DFT results

Within DFT-LDA, GaAl5S6 (Cm) (remark: doubtful: it includes the strain energy of another functional's geometry) is found to have an energy of mixing from GaS and AlS in the C2/m structure of -1.388 meV/atom.